Relaxed structures from a DFT study of interstitial Zn at the Ga core of the 30° Shockley partial in GaSb (F-43m)

They can include metastable forms and reference structures, such as a clean host or a free molecule. Learned potentials proposed many of the starting structures, and made any amorphous part.

The defect in the dipole's cell (Ga288Sb288Zn, charge +2), relaxed in r2SCAN:
577
Lattice="23.1983 -21.2788 1.0439 21.9976 21.2788 -0.9209 0 0 17.3492" pbc="T T T"
Sb 13.515 10.171 -0.386
Ga 16.039 11.045 -0.253
Ga 31.072 11.065 -0.306
Sb 18.604 6.636 -0.195
Sb 26.124 6.625 -0.154
Ga 21.113 7.511 -0.159
Ga 28.615 7.51 -0.206
Sb 21.085 10.165 -0.178
Sb 28.589 10.158 -0.22
Ga 23.59 11.045 -0.169
Sb 16.068 13.713 -0.232
Ga 18.594 14.583 -0.153
Ga 26.092 14.586 -0.166
Sb 23.704 3.083 -0.068
Ga 18.671 3.983 -0.121
Ga 26.192 3.975 -0.088
Sb 23.592 13.701 -0.138
Sb 18.661 17.243 -0.068
Sb 26.12 17.241 -0.09
Ga 21.185 18.146 -0.038
Sb 21.341 -0.452 0.079
Ga 16.464 0.447 0.063
Ga 23.828 0.432 0.062
Sb 14.021 -0.485 0.152
Ga 14.038 -3.147 0.305
Ga 29.055 -3.115 0.282
Sb 31.679 -7.526 0.441
Ga 11.609 -6.827 0.501
Ga 34.196 -6.613 0.544
Sb 11.628 -4.215 0.508
Sb 34.203 -3.929 0.459
Sb 9.079 -7.583 0.642
Ga 6.609 -3.134 0.771
Ga 36.728 -3.039 0.846
Sb 6.65 -0.457 0.93
Ga 4.215 0.478 1.04
Sb 36.727 -0.343 1.132
Sb 44.614 -0.466 1.175
Ga 42.155 0.459 1.235
Sb 4.571 3.117 1.3
Ga 7.127 3.983 1.373
Sb 7.181 6.644 1.479
Ga 37.312 4.087 1.609
Sb 37.357 6.717 1.652
Ga 9.718 7.489 1.695
Sb 12.362 3.04 1.833
Ga 32.352 7.57 1.818
Sb 32.341 10.206 1.834
Ga 12.255 11.08 1.757
Sb 34.83 3.242 1.866
Sb 14.812 6.63 1.865
Sb 17.31 10.174 1.929
Sb 10.368 -0.677 2.004
Ga 14.868 3.97 1.952
Ga 29.929 3.989 2.038
Sb 22.372 6.624 2.02
Sb 29.881 6.64 1.952
Ga 17.328 7.513 1.958
Ga 24.871 7.506 2.015
Sb 24.84 10.158 1.997
Ga 19.826 11.047 1.988
Ga 27.337 11.038 1.957
Sb 19.841 13.706 2.02
Sb 27.331 13.688 1.984
Ga 22.351 14.591 2.042
Sb 19.942 3.091 2.073
Sb 27.453 3.086 2.084
Ga 22.441 3.972 2.088
Sb 22.403 17.248 2.125
Ga 24.911 18.147 2.107
Sb 25.121 -0.459 2.228
Sb 32.496 -0.452 2.178
Ga 20.099 0.442 2.249
Ga 27.604 0.436 2.201
Ga 22.787 -17.259 2.341
Sb 17.613 -0.451 2.292
Ga 12.737 0.433 2.265
Sb 20.282 -18.159 2.371
Sb 22.841 -14.606 2.426
Ga 25.353 -13.725 2.439
Ga 22.831 -6.642 2.443
Sb 22.767 -3.989 2.376
Ga 17.756 -3.104 2.398
Ga 25.268 -3.111 2.385
Ga 17.858 -13.694 2.489
Sb 25.37 -11.069 2.473
Sb 17.856 -11.049 2.518
Ga 20.356 -10.172 2.471
Ga 27.885 -10.195 2.523
Sb 20.329 -7.521 2.457
Sb 27.872 -7.535 2.499
Ga 15.315 -6.66 2.536
Sb 15.274 -4.008 2.483
Sb 30.341 -3.994 2.494
Ga 30.387 -6.656 2.584
Ga 10.337 -3.266 2.615
Ga 32.847 -3.077 2.552
Sb 32.94 -11.109 2.689
Ga 12.848 -10.216 2.662
Sb 12.835 -7.577 2.693
Sb 35.47 -7.517 2.745
Ga 7.825 -6.716 2.828
Ga 34.728 0.761 2.8
Ga 37.992 -6.638 2.948
Sb 7.842 -4.074 2.885
Sb 38.039 -3.957 3.011
Ga 8.11 0.448 2.991
Ga 40.592 -3.127 3.133
Sb 3.056 -0.465 3.215
Sb 40.805 -0.459 3.32
Ga 0.59 0.458 3.275
Ga 38.358 0.516 3.458
Sb 8.435 3.062 3.528
Sb 38.536 3.161 3.735
Ga 36.109 7.572 3.847
Ga 11.002 3.877 3.925
Sb 10.996 6.567 3.896
Ga 33.609 4.188 4.028
Sb 33.589 6.79 3.999
Ga 13.516 7.492 4.007
Sb 13.516 10.172 3.952
Ga 31.091 11.057 4.029
Sb 18.598 6.629 4.143
Ga 28.627 7.522 4.126
Sb 28.596 10.17 4.116
Ga 16.033 11.067 4.077
Sb 16.049 13.742 4.093
Sb 16.154 3.087 4.165
Sb 31.201 3.093 4.184
Ga 18.667 3.972 4.221
Ga 26.196 3.974 4.247
Sb 26.137 6.626 4.181
Ga 21.109 7.507 4.181
Sb 21.086 10.164 4.159
Ga 23.592 11.047 4.169
Sb 23.603 13.704 4.198
Ga 18.576 14.6 4.181
Ga 26.107 14.591 4.171
Sb 26.157 17.25 4.244
Sb 23.71 3.086 4.268
Sb 18.63 17.263 4.264
Ga 21.152 18.152 4.298
Sb 21.392 -0.452 4.406
Sb 28.795 -0.463 4.418
Ga 16.298 0.443 4.432
Ga 23.875 0.437 4.389
Ga 31.256 0.414 4.357
Sb 24.009 -18.161 4.503
Ga 26.531 -17.262 4.521
Ga 21.509 -3.103 4.536
Sb 13.796 -0.479 4.546
Ga 19.047 -17.248 4.554
Sb 19.09 -14.597 4.638
Sb 26.599 -14.607 4.612
Ga 21.594 -13.714 4.602
Sb 21.602 -11.06 4.637
Ga 24.11 -10.183 4.638
Sb 24.087 -7.528 4.622
Ga 19.078 -6.642 4.628
Sb 19.019 -3.991 4.565
Sb 26.537 -4.001 4.577
Ga 14.012 -3.128 4.646
Ga 29.04 -3.11 4.624
Ga 29.123 -13.731 4.681
Sb 29.156 -11.067 4.705
Ga 16.608 -10.175 4.7
Sb 16.584 -7.529 4.69
Ga 26.597 -6.657 4.652
Sb 14.121 -11.077 4.795
Ga 31.681 -10.193 4.83
Sb 31.691 -7.515 4.776
Ga 11.547 -6.651 4.848
Sb 34.233 -3.894 4.78
Ga 34.21 -6.585 4.874
Sb 11.524 -3.982 4.861
Sb 9.073 -7.576 4.98
Ga 6.67 -3.149 5.102
Ga 36.803 -3.104 5.207
Sb 6.917 -0.483 5.209
Ga 4.419 0.449 5.332
Ga 34.871 0.705 5.308
Sb 44.474 -0.455 5.513
Sb 37.169 -0.473 5.62
Ga 41.988 0.463 5.578
Sb 4.599 3.106 5.627
Ga 7.142 3.975 5.692
Sb 7.193 6.639 5.804
Ga 37.334 4.098 5.935
Sb 37.365 6.725 5.995
Ga 9.725 7.49 6.024
Sb 34.872 3.22 6.117
Ga 12.253 11.087 6.092
Sb 12.324 3.021 6.189
Sb 14.799 6.615 6.207
Ga 32.345 7.587 6.198
Sb 32.34 10.219 6.195
Ga 14.849 3.948 6.297
Ga 29.927 3.994 6.326
Sb 29.877 6.645 6.292
Ga 17.317 7.509 6.291
Ga 24.875 7.503 6.349
Sb 17.303 10.174 6.256
Sb 24.841 10.155 6.333
Ga 19.821 11.048 6.319
Ga 27.338 11.032 6.297
Sb 19.838 13.709 6.344
Sb 27.326 13.681 6.329
Sb 19.95 3.091 6.41
Sb 27.452 3.089 6.425
Ga 22.448 3.971 6.426
Sb 22.376 6.624 6.356
Ga 22.35 14.595 6.369
Sb 22.405 17.254 6.444
Ga 24.914 18.156 6.426
Sb 32.716 -0.398 6.462
Sb 17.649 -0.456 6.566
Sb 25.094 -0.46 6.594
Ga 20.129 0.443 6.551
Ga 27.567 0.438 6.575
Sb 20.247 -18.16 6.711
Ga 22.763 -17.261 6.678
Sb 22.765 -3.99 6.72
Ga 17.759 -3.107 6.723
Ga 25.265 -3.111 6.726
Sb 22.829 -14.607 6.763
Ga 17.864 -13.692 6.825
Ga 25.343 -13.718 6.778
Sb 25.37 -11.062 6.81
Ga 20.358 -10.17 6.813
Sb 20.328 -7.519 6.801
Sb 27.883 -7.524 6.835
Ga 22.829 -6.642 6.785
Sb 15.278 -4.011 6.803
Sb 30.368 -3.971 6.82
Ga 12.572 0.417 6.764
Sb 17.858 -11.047 6.86
Ga 27.887 -10.186 6.862
Ga 15.322 -6.662 6.862
Ga 30.401 -6.638 6.915
Ga 32.879 -3.039 6.87
Sb 32.942 -11.108 7.024
Ga 12.849 -10.217 6.964
Sb 12.84 -7.58 6.959
Sb 35.468 -7.51 7.082
Ga 10.308 -3.264 7.14
Ga 7.821 -6.731 7.175
Ga 37.997 -6.659 7.313
Sb 7.819 -4.092 7.26
Sb 38.045 -3.991 7.402
Ga 40.59 -3.123 7.493
Sb 3.085 -0.452 7.462
Ga 0.603 0.459 7.535
Ga 7.942 0.474 7.494
Sb 10.293 -0.672 7.75
Sb 40.781 -0.459 7.761
Ga 38.319 0.507 7.866
Sb 8.397 3.085 7.884
Sb 38.524 3.155 8.074
Sb 10.986 6.575 8.237
Ga 36.109 7.586 8.186
Ga 10.98 3.889 8.274
Ga 33.619 4.039 8.324
Sb 33.626 6.687 8.323
Ga 13.509 7.494 8.345
Sb 13.515 10.173 8.287
Ga 16.04 11.047 8.418
Ga 31.076 11.06 8.377
Sb 16.068 13.714 8.436
Sb 16.171 3.084 8.5
Sb 31.168 3.127 8.511
Sb 18.603 6.639 8.476
Sb 26.129 6.624 8.523
Ga 21.112 7.513 8.514
Ga 28.62 7.508 8.468
Sb 21.083 10.168 8.492
Sb 28.591 10.157 8.457
Ga 23.589 11.047 8.503
Sb 23.589 13.704 8.533
Ga 18.592 14.59 8.517
Ga 26.09 14.587 8.507
Ga 31.377 0.489 8.592
Sb 23.711 3.083 8.61
Ga 18.671 3.985 8.552
Ga 26.201 3.973 8.588
Sb 26.117 17.242 8.581
Sb 18.659 17.251 8.597
Ga 21.182 18.151 8.633
Sb 28.902 -0.456 8.719
Ga 16.463 0.447 8.738
Ga 23.842 0.433 8.749
Sb 24.01 -18.162 8.827
Ga 26.535 -17.266 8.843
Sb 14.02 -0.485 8.827
Sb 21.35 -0.45 8.761
Ga 19.032 -17.25 8.904
Sb 26.601 -14.61 8.938
Ga 21.591 -13.716 8.942
Sb 19.006 -3.986 8.905
Sb 26.552 -3.991 8.912
Ga 21.499 -3.101 8.875
Sb 19.086 -14.598 8.98
Ga 29.129 -13.742 9.01
Sb 21.607 -11.061 8.975
Sb 29.157 -11.075 9.04
Ga 16.598 -10.177 9.038
Ga 24.113 -10.18 8.977
Sb 16.569 -7.528 9.032
Sb 24.097 -7.525 8.958
Ga 19.065 -6.639 8.968
Ga 26.607 -6.649 8.987
Ga 14.038 -3.147 8.981
Ga 29.061 -3.108 8.952
Sb 14.097 -11.05 9.136
Sb 31.688 -7.516 9.113
Sb 34.219 -3.896 9.117
Ga 31.68 -10.195 9.165
Ga 11.61 -6.828 9.178
Ga 34.206 -6.587 9.214
Sb 11.628 -4.216 9.184
Sb 9.081 -7.587 9.322
Ga 6.607 -3.134 9.443
Ga 36.769 -3.08 9.57
Sb 6.644 -0.457 9.597
Ga 4.207 0.478 9.702
Sb 44.595 -0.46 9.839
Ga 42.126 0.456 9.895
Sb 36.985 -0.423 10.004
Sb 4.568 3.117 9.972
Ga 7.125 3.983 10.046
Sb 7.181 6.644 10.152
Ga 37.338 4.078 10.286
Sb 37.363 6.711 10.329
Ga 9.717 7.489 10.368
Ga 12.254 11.081 10.43
Sb 12.362 3.04 10.507
Sb 34.846 3.26 10.53
Sb 14.812 6.63 10.538
Ga 32.364 7.557 10.503
Sb 32.347 10.197 10.518
Ga 14.867 3.971 10.626
Sb 29.887 6.643 10.631
Ga 17.328 7.513 10.63
Sb 17.31 10.173 10.601
Ga 27.336 11.039 10.63
Sb 10.364 -0.677 10.675
Sb 19.941 3.092 10.746
Ga 29.938 3.993 10.7
Sb 22.37 6.626 10.693
Ga 24.869 7.507 10.688
Sb 24.838 10.16 10.67
Ga 19.825 11.048 10.659
Sb 19.841 13.706 10.689
Sb 27.329 13.689 10.658
Ga 22.351 14.592 10.713
Sb 32.512 -0.464 10.85
Sb 27.465 3.086 10.765
Ga 22.441 3.974 10.761
Sb 22.403 17.249 10.795
Ga 24.911 18.148 10.778
Sb 25.152 -0.456 10.913
Ga 12.733 0.433 10.939
Ga 20.097 0.444 10.924
Ga 27.648 0.436 10.886
Sb 20.27 -18.162 11.041
Ga 22.777 -17.26 11.013
Sb 17.612 -0.451 10.967
Sb 22.838 -14.607 11.098
Ga 25.351 -13.726 11.113
Sb 25.371 -11.068 11.147
Ga 20.358 -10.171 11.146
Sb 20.332 -7.52 11.132
Ga 22.834 -6.639 11.118
Sb 22.773 -3.986 11.052
Ga 17.755 -3.103 11.073
Ga 25.275 -3.108 11.06
Ga 34.824 0.695 11.062
Ga 17.86 -13.696 11.165
Sb 17.858 -11.05 11.194
Ga 27.886 -10.193 11.197
Sb 27.876 -7.533 11.173
Ga 15.316 -6.66 11.212
Sb 15.274 -4.008 11.158
Sb 30.348 -3.993 11.164
Ga 32.862 -3.093 11.226
Ga 12.851 -10.216 11.342
Ga 30.391 -6.656 11.256
Ga 10.335 -3.265 11.288
Sb 32.94 -11.108 11.363
Sb 12.836 -7.577 11.371
Sb 35.475 -7.515 11.416
Ga 7.823 -6.715 11.503
Ga 38.008 -6.675 11.64
Sb 7.839 -4.073 11.559
Sb 38.071 -4.008 11.712
Ga 8.104 0.448 11.661
Ga 40.617 -3.135 11.819
Sb 3.058 -0.463 11.881
Ga 0.593 0.459 11.937
Sb 40.89 -0.475 12.047
Ga 38.441 0.442 12.102
Sb 8.433 3.062 12.201
Sb 38.554 3.111 12.399
Ga 36.123 7.566 12.524
Ga 11 3.876 12.598
Sb 10.995 6.566 12.569
Sb 13.516 10.169 12.626
Ga 33.633 4.149 12.721
Sb 33.609 6.763 12.685
Ga 13.515 7.489 12.681
Ga 31.09 11.057 12.704
Sb 16.152 3.087 12.839
Sb 18.596 6.629 12.817
Ga 28.625 7.524 12.8
Sb 21.084 10.165 12.832
Sb 28.595 10.171 12.79
Ga 16.038 11.049 12.758
Ga 23.59 11.048 12.842
Sb 16.061 13.717 12.781
Ga 26.106 14.593 12.845
Sb 23.709 3.087 12.941
Sb 31.208 3.119 12.871
Ga 18.664 3.973 12.894
Ga 26.195 3.976 12.919
Sb 26.135 6.628 12.855
Ga 21.107 7.508 12.854
Sb 23.602 13.705 12.871
Ga 18.586 14.583 12.86
Sb 18.646 17.242 12.944
Sb 26.156 17.251 12.918
Ga 31.325 0.462 13.028
Ga 21.166 18.147 12.978
Sb 21.394 -0.451 13.078
Sb 28.857 -0.46 13.118
Ga 16.294 0.443 13.105
Ga 23.877 0.437 13.06
Sb 24.007 -18.16 13.173
Ga 19.047 -17.256 13.233
Ga 26.529 -17.262 13.193
Sb 19.019 -3.992 13.239
Ga 21.51 -3.103 13.209
Sb 13.793 -0.479 13.22
Sb 19.092 -14.604 13.313
Sb 26.599 -14.607 13.285
Ga 21.595 -13.717 13.277
Sb 21.604 -11.062 13.312
Ga 24.112 -10.181 13.312
Sb 24.091 -7.526 13.296
Ga 26.602 -6.653 13.327
Ga 19.079 -6.643 13.302
Sb 26.547 -3.996 13.252
Ga 14.01 -3.127 13.32
Ga 29.056 -3.113 13.3
Ga 29.124 -13.731 13.355
Sb 29.157 -11.067 13.379
Ga 16.61 -10.177 13.375
Sb 16.585 -7.531 13.365
Sb 14.124 -11.082 13.474
Ga 31.682 -10.194 13.504
Sb 31.694 -7.514 13.45
Ga 11.545 -6.649 13.523
Ga 34.216 -6.594 13.55
Sb 11.522 -3.981 13.535
Sb 34.238 -3.9 13.461
Ga 34.938 0.715 13.624
Sb 9.071 -7.575 13.655
Ga 6.668 -3.147 13.776
Ga 36.814 -3.133 13.886
Sb 6.916 -0.482 13.882
Ga 4.418 0.451 14.004
Sb 44.532 -0.463 14.201
Sb 37.251 -0.496 14.316
Ga 42.069 0.462 14.259
Sb 4.598 3.107 14.3
Ga 7.141 3.974 14.365
Sb 7.192 6.638 14.478
Ga 37.374 4.067 14.6
Sb 37.371 6.702 14.67
Ga 9.725 7.488 14.699
Sb 34.911 3.161 14.843
Ga 12.255 11.08 14.766
Sb 12.322 3.021 14.864
Sb 14.799 6.613 14.882
Ga 32.347 7.58 14.869
Sb 17.306 10.166 14.939
Sb 32.34 10.213 14.867
Ga 14.848 3.947 14.971
Ga 29.914 4 15.014
Sb 22.373 6.625 15.029
Sb 29.874 6.649 14.966
Ga 17.318 7.503 14.97
Ga 24.872 7.505 15.021
Sb 24.838 10.156 15.007
Ga 19.824 11.042 14.997
Ga 27.335 11.034 14.97
Sb 19.844 13.701 15.025
Sb 27.324 13.682 15.003
Ga 22.355 14.59 15.047
Sb 19.947 3.091 15.082
Sb 27.444 3.088 15.098
Ga 22.444 3.973 15.097
Sb 22.412 17.248 15.124
Ga 24.92 18.155 15.104
Sb 17.645 -0.456 15.237
Sb 32.793 -0.41 15.223
Ga 20.124 0.443 15.219
Ga 27.567 0.437 15.245
Sb 25.094 -0.462 15.261
Sb 20.263 -18.158 15.386
Ga 22.774 -17.259 15.355
Sb 22.835 -14.605 15.438
Sb 22.765 -3.991 15.393
Ga 17.757 -3.108 15.396
Ga 25.265 -3.113 15.399
Ga 12.571 0.417 15.44
Ga 17.867 -13.7 15.499
Ga 25.347 -13.717 15.452
Sb 17.858 -11.053 15.535
Sb 25.372 -11.06 15.485
Ga 20.357 -10.173 15.487
Ga 27.89 -10.185 15.536
Sb 20.327 -7.522 15.475
Sb 27.885 -7.523 15.51
Ga 15.321 -6.663 15.535
Ga 22.829 -6.644 15.459
Sb 15.277 -4.012 15.477
Sb 30.37 -3.972 15.5
Ga 12.848 -10.218 15.637
Sb 12.838 -7.58 15.633
Ga 30.404 -6.642 15.591
Ga 32.894 -3.077 15.571
Sb 32.942 -11.111 15.699
Sb 35.469 -7.518 15.76
Ga 7.818 -6.727 15.848
Ga 10.307 -3.261 15.814
Sb 7.817 -4.088 15.934
Ga 38.001 -6.675 15.991
Sb 38.049 -4.005 16.081
Sb 3.106 -0.454 16.147
Ga 40.601 -3.152 16.169
Ga 0.633 0.458 16.224
Ga 7.94 0.475 16.171
Zn 35.24 0.429 16.28
Sb 10.292 -0.67 16.427
Sb 40.877 -0.492 16.435
Ga 38.455 0.503 16.543
Sb 8.396 3.085 16.559
Sb 38.55 3.159 16.764
Ga 10.979 3.888 16.949
Sb 10.985 6.574 16.912
Ga 36.109 7.579 16.853
Ga 33.604 4.034 17.035
Sb 33.624 6.683 16.993
Ga 13.509 7.492 17.02
Sb 16.171 3.084 17.175
Sb 31.152 3.121 17.188
Ga 31.337 0.482 17.316
Sb 28.872 -0.466 17.393
Sb 24.017 -18.161 17.504
Ga 26.54 -17.266 17.52
Ga 21.496 -3.103 17.548
Ga 19.057 -17.245 17.581
Sb 26.603 -14.611 17.613
Ga 21.597 -13.714 17.618
Sb 24.095 -7.526 17.633
Ga 19.063 -6.641 17.641
Sb 19.003 -3.988 17.578
Sb 26.546 -3.995 17.587
Sb 19.093 -14.594 17.656
Ga 29.129 -13.745 17.685
Sb 21.608 -11.061 17.65
Sb 29.154 -11.079 17.715
Ga 16.596 -10.18 17.711
Ga 24.114 -10.181 17.652
Sb 16.567 -7.53 17.705
Ga 26.605 -6.651 17.662
Sb 14.096 -11.055 17.806
Ga 31.677 -10.203 17.841
